Simulation summary

Compound  System  Functional  Result
gaseous NEt  name: ethylnitrene  ωB97X-D3(BJ)  shortest carbon–hydrogen bond length 1.091 Å; length of the longest C–H bond 1.102 Å; C–C separation 1.536 Å; bond length between C and N 1.414 Å
gaseous PhNMe2  name: N,N-dimethylaniline  ωB97X-D3(BJ)  shortest carbon–hydrogen bond length 1.090 Å; length of the longest C–H bond 1.108 Å; shortest nitrogen–carbon bond length 1.391 Å; length of the longest N–C bond 1.449 Å; shortest C–C bond distance 1.394 Å; C-C bond length (max.) 1.412 Å
gaseous dmap  name: 1-dimethylamino-2-propoxyl radical  ωB97X-D3(BJ)  shortest carbon–hydrogen bond length 1.100 Å; length of the longest C–H bond 1.113 Å; shortest C–C bond distance 1.532 Å; C-C bond length (max.) 1.607 Å; bond length between C and O 1.346 Å; shortest carbon–nitrogen bond length 1.423 Å
gaseous CH2C≡CH⁺  singlet, cation of: propargyl radical  ωB97X-D3(BJ)  shortest carbon–hydrogen bond length 1.077 Å; length of the longest C–H bond 1.090 Å; shortest C–C bond distance 1.222 Å; C-C bond length (max.) 1.343 Å